Calculated properties

amorphous InGaO_x (In/Ga = 1/5), Ga atom (bonded to 5 O; 2.34 Å from the defect) at interstitial H (charge -1; as H on metal; nearest metals Ga at 1.5 Å, In at 2.3 Å, Ga at 2.3 Å, Ga at 3.5 Å and Ga at 3.5 Å) by LAK on r2SCAN geometries (remark: such values missed their lab check; a learned potential made the glass; usually not the lowest form at this charge; includes a lasting rearrangement of the glass) → ⁷¹Ga quadrupolar coupling constant C_Q 14.7 MHz
triclinic ordered GeSe₀.₂₅S₀.₇₅ in P1̄, erbium atom occupying a germanium lattice site, ordered alloy, Wyckoff position 2i, coordinated by 3 S at an average distance of 2.44 Å by r2SCAN+rVV10 with HSE06 band edges (remark: a further charge may be stable; this method missed its lab check) → highest thermodynamically stable charge state 1 e, lowest stable charge state 0.00 e
antipolar Pbca phase of HfO₂ with Sr and W substituted on 3.12% and 3.12% of the cation sites, respectively, cell and ions relaxed to zero stress, single Hf₃₀SrWO₆₄ SQS cell by HSE06 on r2SCAN+rVV10 geometries (remark: not checked against measurements) → computed energy gap (counting any defect levels) 3.8 eV
trigonal Ta₂N in P3̄1m, bismuth atom occupying a nitrogen lattice site, lowest-energy inequivalent site, rich limits bounded by the elemental phases or spontaneous vacancy formation, competing compounds not considered by r²SCAN (remark: not checked against measurements) → solution energy of Bi under Ta-rich conditions, relative to bulk Bi 9.17 eV, solution energy of Bi under N-rich conditions, relative to bulk Bi 12.25 eV
Be on W's site in amorphous W39Si23N38, mean over sites by r²SCAN (remark: not checked against measurements; a learned potential made the glass; the glass settled further at some sites) → E_sub with μ_Be and μ_W set to the bulk elements 0.06 eV
zinc-blende ZnS(110), with one H2S for each top Zn, a third of them split into SH and H, surface S atom (bonded to 2 H; donating an H bond to S; 1.9 Å above the adsorbate-free surface's top heavy atom) beside reacted HCl (split into Cl (on Zn) and H (on S)), coverage 0.82 per nm² by r2SCAN+rVV10 (remark: the surface is metastable, as it has a lower form; other products may be lower) → S–H bond length 1.35 Å, H···S distance of the donated hydrogen bond 2.64 Å
cubic Y₂O₃ in Ia3̄, zinc atom occupying an yttrium lattice site, charge 0, spin 1/2, on the Y site with 6 O at a mean 2.28 Å, about C1 symmetry, nucleus: O with 4 Y at 2.26 to 2.37 Å, 2.79 Å from the atom with the most spin by HSE06 (remark: a lower, rearranged state exists; the sign means little, as η is near 1) → ¹⁷O quadrupolar coupling constant CQ 1.09 MHz, ηQ 0.94
CHC(CF₃)O* dissociation to CC(CF₃)O* + H* at the (100) surface of iridium by r2SCAN+rVV10//rev-vdW-DF2 (remark: not checked against measurements) → surface reaction energy ΔE, each adsorbate in its own cell 0.26 eV